| Compound | Space group | System | Theory | Remark | Activation energy for Ni-vacancy-mediated diffusion at equilibrium under Ni-rich conditions, referenced to the most stable site [eV] | Activation energy for Ni-vacancy-mediated diffusion at equilibrium under Si-rich conditions, referenced to the most stable site [eV] |
|---|---|---|---|---|---|---|
| trinickel silicide | Pm3̄m, No. 221 | W impurity, rich limits from the elemental reference phases or the onset of spontaneous vacancy formation, neglecting secondary compound phases | optB86b-vdW on r2SCAN geometries | the same calculation in r2SCAN missed its lab check; this route is in doubt | 4.27 | 1.63 |